Calculations on TaNbCSe2 (Cm) with r2SCAN-L (remark: doubtful: it includes the strain energy of another functional's geometry) yield a formation energy referenced to the R-3m phases of Nb2CSe2 and Ta2CSe2 of -4.331 meV/atom.